Calculations on Pd₂TeSe₆ [#148] (wavelength: 633, thickness: 10) with r²SCAN, from the optical spectrum yield a Drude plasma frequency of 5.10 eV.